Computed values

Crystal  Case  Theory  Remark  Change in the vacuum level from the unmodified surface, with potentials aligned deep in the slab [eV]
initially bare Si₀.₅Ge₀.₅(100)-p(2×2) with buckled dimers after adsorption of 1.6 H per nm²  1.23 nm^2 surface supercell  r2SCAN+rVV10  one random arrangement of the alloy; this method missed its lab check on level shifts  -0.07
fluorinated monoclinic ZrO₂ (001) slab, 7.5 bridging F per nm², 1.9 O per nm² replaced by 2 F each  1.07 nm^2 surface supercell  RPBE//r2SCAN+rVV10  a rebuilt layer, which a real surface needn't reach  0.61
AlN(0001) with a 3/4 ratio of F to top-layer Al, after replacement of 1.0 N per nm² with 3 F per N  1.00 nm^2 surface supercell  HSE06//r2SCAN+rVV10  a rebuilt layer, which a real surface needn't reach; the polar slab has an unscreened field  0.53
HF-covered Si(111)-(2×2) adatom–rest-atom reconstruction (2.0 HF per nm², starting from the bare surface)  1.53 nm^2 surface supercell  RPBE//r2SCAN+rVV10  a rebuilt layer, which a real surface needn't reach; r2SCAN+rVV10 missed its lab check on level shifts  0.27
bare SrO-terminated tetragonal SrTiO₃(001) after adsorption of 5.0 HCl per nm²  1.21 nm^2 surface supercell  HSE06//r2SCAN+rVV10  a rebuilt layer, which a real surface needn't reach  2.67
anatase TiO₂(001) fluorinated with 4.7 terminal F nm⁻², with 2.3 O nm⁻² each exchanged for 2 F  1.28 nm^2 surface supercell  r2SCAN+rVV10  a rebuilt layer, which a real surface needn't reach  0.08
H-passivated 4H-SiC(0001̄), one H per surface C, after H→Cl exchange of 1.0 atoms per nm²  0.98 nm^2 surface supercell  rev-vdW-DF2//r2SCAN+rVV10  on the hexagonally stacked one of this polytype's two terraces; r2SCAN+rVV10 missed its lab check on level shifts  0.44
initially bare Ge(100), with buckled dimers (p(2×2)), after adsorbing 9.4 I per nm²  1.28 nm² cell  r2SCAN+rVV10  a rebuilt layer, which a real surface needn't reach; this method missed its lab check on level shifts  1.00